interstitial B at the Al-terminated θ-CuAl$_2$(001)/N-terminated WC-type TaN(0001) coincidence interface, area per solute 1.08 nm², supercell with 3:15 surface cells, rotation angle 15°, in-plane strains in TaN of 0.1% and -3.7%; r²SCAN (remark: not checked against measurements; an idealized interface, with no sites tried inside the TaN; may depend strongly on the coverage; the conductor would break within itself first; the fracture surfaces are metastable); free-surface segregation energy from an interstitial site in bulk CuAl2 (negative if bound) (solute on the TaN fracture surface) -2.97 eV